First-principles data

- Ca4Ag4Bi3Sb (I4mm): DFT-PBEsol electronic DOS in a window of about ±0.4 eV centered on the Fermi energy 0.126 states/eV per atom, arithmetic mean of the Voigt and Reuss shear moduli 21.11 GPa, aggregate Young's modulus Y (VRH) 55.33 GPa, C11 69.78 GPa, C12 34.63 GPa, C13 37.42 GPa
- As1 La1 Pd1 Rh1 Sb1 (P4/nmm, no. 129): PET-OMat-S (machine-learned potential) arithmetic mean of the Voigt and Reuss shear moduli 33.98 GPa, aggregate Young's modulus Y (VRH) 92.32 GPa, C11 160.6 GPa, C12 72.28 GPa, C13 87.05 GPa, C33 166.1 GPa
- S3 Sb4 Se2 Te1 (P3m1, no. 156), -1.5% uniaxial strain along [1-100]: DFT (LDA) theoretical electronic band gap 0.33 eV
- B8 Cr1 Mn1 (P2/m, no. 10): DFT-r2SCAN bulk modulus B 281 GPa